Computed values

Q: What does DFT-PBEsol give for germanium replacing arsenic (site 3 of 7) in In3GaAl3As7 (space group Cm, monoclinic) (1 in 21)?
A: The lattice constant a is 7.151 Å, the b-axis lattice constant is 4.127 Å, the lattice constant c is 23.92 Å, the average nearest-neighbor distance at the 4-coordinate dopant site is 2.468 Å and the ΔV_atom/V_atom is 0.085 %.

Q: What does DFT-PBEsol give for bromine replacing sulfur (site 1 of 6) in CdZn5S6 (space group P3m1, trigonal) (1 in 18)?
A: The lattice constant a is 3.862 Å, the lattice constant c is 19.20 Å, the average nearest-neighbor distance at the 4-coordinate dopant site is 2.692 Å and the ΔV_atom/V_atom is 2.802 %.